Rh at the Σ17 (530)[001] symmetric tilt grain boundary in bcc Mo, substituting for Mo 0.5 Å from the boundary plane, one solute atom per 0.87 nm²; DFT-r2SCAN (remark: this method missed its lab check); segregation energy from substitutional solution in bulk molybdenum (negative when the solute is bound) -1.37 eV
cubic diamond (carbon), Ag_C center, overall spin moment 3 μB when the defect charge is 0, 2 μB when it is -1; HISS (remark: the spin is unsure); mass-weighted displacement ΔQ between charge states 0 and -1 0.77 amu^½ Å; maximum ionic displacement between the 0 and -1 charge states 0.06 angstrom
MgO(100) slab, bare before O was replaced by 2 F at 5.7 per nm², recoil ejection of Mg from the surface, kick along the outward normal to Mg, 3 Mg-O and 2 Mg-F bonds to the surface, 2.27 Å below the highest atom, 1.41 nm² cell at 0 K; r2SCAN molecular dynamics (remark: not checked against measurements); estimated outward kinetic energy of the ejected Mg atom after a recoil of 13.92 eV 0.52 eV; estimated outward kinetic energy of the ejected Mg atom after a recoil of 16.56 eV 3.56 eV
reaction Al(CH3CH(CH2)CH3)3(g) + 1/3 [CuI]3(g) → Cu(s) + Al(CH3CH(CH2)CH3)2I(g) + CH3C(CH2)CH3(g) + 1/2 H2(g); ωB97M-V with measured sublimation enthalpies (remark: this method missed its lab check); ΔHr at 298 K -0.14 eV
zinc(II) oxide, Na_Zn–Al_Zn pair, charge 0, C1 symmetry, local vibrational mode: the 5th highest of 7, in a phonon gap; DFT-r2SCAN; proportion of the vibrational mode's kinetic energy localised on the aluminum of the defect 0.26; fraction of the mode's kinetic energy on a nearby Na atom 0.12; fraction of the mode's kinetic energy on one O atom 1.75 Å from the defect Al atom 0.12; fraction of the mode's kinetic energy on one O atom 1.80 Å from the defect Al atom 0.07; mode kinetic energy fraction on O at 1.79 Å from the defect Al atom (higher value of 2 such neighbors) 0.07; fraction of the mode's kinetic energy on an O atom 1.79 Å from the defect's Al (smaller fraction of 2 such atoms) 0.05
monoclinic ordered In₀.₁₂₅Al₀.₈₇₅N (Cm, #8), Ir_In center, atomically ordered alloy; DFT-r2SCAN (remark: the spin is unsure); on-site magnetic moment of Ir in the 0 charge state, integrated over the PAW sphere 1.08 Bohr magnetons; on-site magnetic moment of Ir in the -1 charge state, integrated over the PAW sphere 1.70 Bohr magnetons; on-site magnetic moment of Ir in the -2 charge state, integrated over the PAW sphere 1.14 Bohr magnetons
rutile cell of 16 TiO₂ formula units in which 1 Sc and 1 V occupy Ti sites, lowest-energy arrangement identified, zero stress, space group Cm (No. 8); r2SCAN+rVV10 (remark: not checked against measurements); average bond length at the Ti sites 1.951 angstrom; shortest Ti bond length 1.845 angstrom; ECoN(Ti) 5.9; maximum displacement of titanium atoms from their ideal sites 0.14 angstrom; average bond length at the V sites 1.814 angstrom; shortest V bond length 1.754 angstrom
interstitial H in amorphous In-Sn-Zn oxide (In:Sn:Zn = 1:1:1), 150-atom sample no. 6; r2SCAN + transition-state theory (remark: a learned potential made the glass; not checked against measurements); isotope ratio of diffusion coefficients DH/DD at T = 100 °C 2.1; isotope ratio of diffusion coefficients DH/DD at T = 200 °C 1.9; isotope ratio of diffusion coefficients DH/DD at T = 300 °C 1.7; isotope ratio of diffusion coefficients DH/DD at T = 400 °C 1.6
polar orthorhombic (Pca21) HfO₂ with Sr on 6.25% of the cation sites and Mo on 6.25% of the cation sites, cell and ions relaxed to zero stress, single Hf₂₈Sr₂Mo₂O₆₄ SQS cell; DFT-PBEsol (remark: not checked against measurements); mean high-frequency relative permittivity 5.39
am-SiO₂ with 4.1 F per nm² of surface, etch step (*O)2SiF2 + CF3(g) → (*O)SiF2(CF3) + *O• (CF3• breaking the Si-O back bond, from the Si side; once the site has reacted with 1 HF), Si site with initial d(Si–F) = 1.56, 1.57 Å and d(Si–O) = 1.60, 1.60 Å, 1.45 nm² supercell; transition-state theory on RPBE//r2SCAN+rVV10 (remark: r2SCAN+rVV10 missed its lab check on barriers; one patch of a glass that a learned potential made; one site of one small amorphous model; semilocal DFT tends to lower or remove radicals' barriers; the surface is metastable, as it has a lower form); log10 of the reaction rate per free site (s⁻¹) from the gas at 1 Torr and 25 °C -43.9; log10 of the reaction rate per free site (s⁻¹) from the gas at 1 Torr and 250 °C -24.3; log10 of the reaction rate per free site (s⁻¹) from the gas at 1 Torr and 600 °C -13.6
N adatom layer on the (100) face of iridium, surface cell area 1.19 nm²; r2SCAN+rVV10//rev-vdW-DF2 (remark: the surface itself rearranges); mean reaction energy per adsorbate for forming the adlayer from N₂(g), at 8.4 nm⁻² -0.10 eV; mean reaction energy per adsorbate for forming the adlayer from N₂(g), at 10.1 nm⁻² 0.02 eV; mean reaction energy per adsorbate for forming the adlayer from N₂(g), at 11.8 nm⁻² 0.14 eV; mean reaction energy per adsorbate for forming the adlayer from N₂(g), at 13.4 nm⁻² 0.21 eV
amorphous In-Ga-Zn oxide (In:Ga:Zn = 4:1:1), H atom (neighbours Zn at 1.67 Å (which has 3 O), In at 2.14 Å (5 O); nearest O at 2.39 and 2.71 Å) at an O vacancy with one H 2.0 Å away (charge 0; as H on metal; the missing O was bonded to 3 In and 1 Zn; the metals nearest to the vacant site are In at 1.9 Å, Ga at 1.9 Å, In at 2.5 Å, In at 3.0 Å and Zn at 3.0 Å); DFT-r2SCAN (remark: not checked against measurements; a learned potential made the glass; the structure isn't a minimum in HSE06; it may ionize in a larger cell; this form is never the stable one in HSE06); ¹H a_iso 97 MHz; smallest-magnitude principal value of the ¹H hyperfine tensor 95.0 MHz; A_mid(¹H) (hyperfine principal value of intermediate magnitude) 95.0 MHz; ¹H hyperfine interaction along the principal axis of strongest coupling 102 MHz
initially bare Si₀.₅Ge₀.₅(100)-p(2×2) with buckled dimers after adsorption of 13.1 Br per nm², reaction 1/2 Br2(g) → Br(surface), 1.23 nm² surface cell; HSE06//r2SCAN+rVV10 (remark: r2SCAN+rVV10 missed its lab check on metals; a rebuilt layer, which a real surface needn't reach; one random arrangement of the alloy); interval-averaged reaction energy (coverage from 9.8/nm² to the current coverage) -0.91 eV
monoclinic HfO2 (P21/c), Y on Hf's site next to Y on Hf's site, charge -1, spin 1/2, about C1 symmetry, nucleus: O with 2 Hf at 2.00 to 2.09 Å and 1 Y at 2.17 Å, 2.82 Å from the atom with the most spin; DFT-HSE06 (remark: a lower, rearranged state exists); isotropic hyperfine parameter a for ¹⁷O -5.17 MHz; ¹⁷O anisotropic hfi parameter (A∥ − a)/2 -4.73 MHz; ¹⁷O quadrupole coupling constant 1.34 MHz; EFG asymmetry parameter η 0.18; N↑ − N↓ in the atom's Voronoi cell 0.026 electrons; s-orbital spin population in the atom's PAW sphere 0.001 electrons
4H-carborundum (P6₃mc, #186), interstitial H atom next to a vanadium dopant on a Si site, 4H polytype, charge -2, spin 1, on the quasi-cubic site of Si, about Cs symmetry, nucleus: H with 1 V at 1.70 Å and 3 Si at 1.86 to 1.87 Å, part of the defect, 1.7 Å from the atom with the most spin; r2SCAN on HSE06 geometries; ¹H Fermi contact coupling -15.5 MHz; electron–nuclear dipolar coupling A_dip of ¹H (A∥ = A_iso + 2A_dip) 13.4 MHz; N↑ − N↓ in the atom's Voronoi cell 0.059 electrons
cubic gallium(III) antimonide (F4̄3m, #216), struck Ga lattice atom, primary knock-on atom with 4 bonds to Sb, directed along [-1 0.15 0.55], 46° from head-on with a bonded neighbor, aimed 1.2 Å wide of the Sb atom 4.9 Å ahead, 144-atom system at 0 K; r2SCAN molecular dynamics (remark: not checked against measurements; the atoms were still rearranging at a trajectory's end; from the kinematics of one head-on collision with a free atom); E_min of H ions to transfer Ed (any surviving defect) 422 eV; E_min of He ions to transfer Ed (any surviving defect) 115 eV; E_min of B ions to transfer Ed (any surviving defect) 51.0 eV; E_min of F ions to transfer Ed (any surviving defect) 35.2 eV; E_min of Ar ions to transfer Ed (any surviving defect) 25.6 eV; E_min of As ions to transfer Ed (any surviving defect) 23.7 eV
ordered Hf₀.₅Zr₀.₅O₂ (Pc, #7), V_O–Y_Zr pair, on the O sublattice with 1 Hf and 2 Zr neighbours, average bond length 2.11 Å, total magnetization 0 μB for q = -1 and 1 μB for q = -2, in a metastable structure at q = -1; r2SCAN + one-dimensional multiphonon theory with HSE06 coupling (remark: one charge is never the lowest (negative U); the pair isn't bound at some charges; from an extrapolated curve; such values missed their lab check badly, and real capture can be far faster); direct NMP electron capture cross section, 300 K, charge state -1 4.9e-20 cm²
reaction Ru(Cp)* → Ru(cyclo[CCHCHCHCH])* + H* on Ru(0001); harmonic transition-state theory on RPBE//rev-vdW-DF2 (remark: an adsorbate's ring lies on the surface, and has nearly left its metal); log10 of the site-normalized backward rate constant in s⁻¹ at unit coverages, 300 °C 6.9
the gas-phase abstraction SiCl(CH3)3 + NH2 → SiCl(CH2)(CH3)2 + NH3; r2SCAN-D4//ωB97X-D3(BJ); heat of reaction ΔH at 298 K -22.4 kJ/mol
gaseous ZnMe(NMe2), name: (dimethylamido)(methyl)zinc; G0W0@ωB97X-D3(BJ)//ωB97X-D3(BJ) (remark: not checked against measurements); ionisation energy of occupied level 8, counted from the highest, degenerate levels grouped 15.0 eV; ionisation energy of occupied level 9, counted from the highest, degenerate levels grouped 15.3 eV; ionisation energy of occupied level 10, counted from the highest, degenerate levels grouped 16.7 eV; ionisation energy of occupied level 11, counted from the highest, degenerate levels grouped 16.7 eV; ionisation energy of occupied level 12, counted from the highest, degenerate levels grouped 16.7 eV; ionisation energy of occupied level 13, counted from the highest, degenerate levels grouped 19.9 eV
SiH₂-Si + HF reaction in water (Si–Si cleavage, (100)-like edge of the H-capped Si10 cage), associative attack at 1 molar etchant, with 3 more water molecules included explicitly; ωB97M-V/C-PCM//B3LYP-D4 (remark: this method missed its lab check; no saddle was found, so a constrained structure stands in for it); ΔG‡ of TS2 (Si–Si scission, 25 °C) measured from the separated reactants 116.4 kJ/mol
single Co adatom at an A step (with a square microfacet) of Au(111); DFT-PBEsol (remark: the same calculation in r2SCAN+rVV10 missed its lab check on barriers); upper-terrace surface diffusion activation energy, hop mechanism 0.110 eV; ledge diffusion barrier, hopping at the foot of the step 0.713 eV; step-descent barrier by hopping, from the upper step edge 0.526 eV; Ehrlich–Schwoebel barrier for hopping (step-descent saddle energy minus terrace saddle energy) 0.326 eV; downhill exchange barrier at the step, from the upper edge 0.087 eV; ES barrier for descent by exchange, E_saddle(step) − E_saddle(terrace) -0.113 eV
hydroxylated bixbyite-type In₂O₃(111), 3.4 bridging OH/nm², etch step *In + *OH + HBr(g) → *In-Br + H2O(g) (HBr turning OH into H2O), 1.78 nm² surface cell; HSE06-D3(BJ)//r2SCAN+rVV10 (remark: not checked against measurements; a better way to the gas may need less; no saddle was found); effective barrier (largest energy rise from an earlier to a later state along the pathway, including desorption) 0.97 eV
cubic cobalt monoaluminide (Pm3̄m, #221), under [110] uniaxial compressive stress; DFT-r2SCAN (remark: run without spin, though a magnetic state lies lower at the highest stress); [001] lateral strain at a longitudinal compressive strain of 12% 9.8 %; [001] lateral strain at a longitudinal compressive strain of 13% 11.5 %; [001] lateral strain at a longitudinal compressive strain of 14% 13.1 %
amorphous ternary oxide containing gallium and zinc in a mole ratio of 2 to 1, O atom (neighbours Ga at 1.81 Å (which has 4 O), Ga at 1.85 Å (3 O), Zn at 1.99 Å (4 O); 3.6 Å from the defect) at an O vacancy holding one H (charge 0; as H on metal; the missing O was bonded to 2 Ga and 1 Zn; nearest metals Ga at 1.7 Å, Ga at 1.9 Å, Zn at 2.0 Å, Zn at 3.1 Å and Ga at 3.3 Å); HSE06 on r2SCAN geometries (remark: not checked against measurements; a learned potential made the glass; it may ionize in a larger cell; this form is never the stable one in HSE06); ¹⁷O isotropic hfcc -106 MHz; principal value of A(¹⁷O) with the smallest magnitude -98.0 MHz; ¹⁷O hyperfine coupling Ayy (intermediate-magnitude principal value) -98.0 MHz; largest-magnitude principal component of the oxygen-17 hyperfine interaction -121 MHz
adsorbate-free α-Al₂O₃(0001) surface, reaction BCl3 → BCl2* + Cl* (dissociative adsorption), 1.37 nm² surface cell; RPBE//r2SCAN+rVV10 (remark: r2SCAN+rVV10 missed its lab check on barriers; the product has a lower form); activation energy of the reverse reaction 0.44 eV
amorphous Si2N2O, reaction Si-O + CH3OH → Si-OCH3 + H-O of one molecule with one Si-O bond, at one 1.63 Å bond picked for a low transition state and for a low product, with the attacked Si bonded to 3 O and 1 N, and the leaving O to 2 Si at an angle of 120° to the bond; PBE0-D3(BJ) on r2SCAN+rVV10 geometries (remark: a learned potential made the glass; the attacked bond doesn't fully break); calculated band gap Eg at Γ for the transition structure 6.02 eV; calculated cell bandgap at the Γ point after the reaction 6.02 eV
amorphous indium gallium zinc oxide with an atomic ratio of In:Ga:Zn = 5:1:6, O atom (bonded to 2 In and 1 Zn; 3.12 Å from the defect) at an O vacancy holding one H (charge -1; as H on metal; the missing O was bonded to 2 In and 1 Ga; nearest metals Ga at 1.6 Å, In at 1.7 Å, In at 2.4 Å, Zn at 3.3 Å and Zn at 3.7 Å); DFT-r2SCAN (remark: such values missed their lab check; a learned potential made the glass; it may ionize in a larger cell; metals trap two of the electrons, and in HSE06 such forms are almost never as stable as charge +1); C_Q(¹⁷O) 6.02 MHz; EFG asymmetry parameter η 0.52
gaseous SiF3OCH2CH3; ωB97X-D3(BJ); electric dipole moment 2.76 D
amorphous ternary oxide containing gallium and zinc in a mole ratio of 5 to 1, Ga atom (with a share of the trapped electrons; neighbours O at 1.84, 1.89 and 2.04 Å; H at 2.20 Å; nearest metal Ga at 2.39 Å; 1.92 Å from the defect) at an O vacancy holding one H (charge -1; as H on metal; the missing O was bonded to 3 Ga; nearest metals Ga at 1.9 Å, Ga at 2.0 Å, Ga at 2.5 Å, Ga at 2.9 Å and Zn at 3.0 Å); DFT-r2SCAN (remark: not checked against measurements; a learned potential made the glass; metals trap two of the electrons; includes a lasting rearrangement of the glass; without the cell's charged background, about 0.2 eV higher per unit of positive charge; with the core hole its sign may differ); initial-state gallium 1s core-electron binding energy minus its mean value in the film without defects -0.47 eV; Ga 1s binding energy shift without final-state effects, relative to the same atom in the absence of the defect -0.32 eV
the reaction RhCp(CO)2* → RhCp(CO)* + CO* on Rh(211) precovered with 7.9 NH per nm², 1.78 nm² cell; optB88-vdW//rev-vdW-DF2 (remark: the same calculation in rev-vdW-DF2 missed its lab check on clean surfaces' barriers; an adsorbate's ring lies on the surface, and has nearly left its metal; the barrier may be too high, as the path starts above the reactants' lowest state); activation barrier relative to the adsorbed reactant 0.77 eV
tetragonal diplatinum silicide (I4/mmm, #139), freestanding (101) thin film (t = 1.65 nm), slab of 15 atomic layers cleaved to leave Pt 0.82 Å above the underlying Si plane on each face; PBEsol on rescaled r2SCAN geometries; N(EF) 0.295 states/(eV atom)